Calculated properties

formula & system & theory & remark & ⁷¹Ga quadrupole coupling C_Q (eQV_zz/h) [MHz] \\
\hline
Ga-Zn-O in the amorphous phase (Ga:Zn at. ratio 1:1) & Ga atom (bonded to 4 O; 3.39 Å from the defect) at an O vacancy (charge 0; the missing O was bonded to 2 Ga and 1 Zn; nearest metals Zn at 1.4 Å, Ga at 1.7 Å, Ga at 3.0 Å, Ga at 3.1 Å and Ga at 3.4 Å) & HSE06 on r2SCAN geometries & such values missed their lab check; a learned potential made the glass; the sign means little, as η is near 1 & -19.3 \\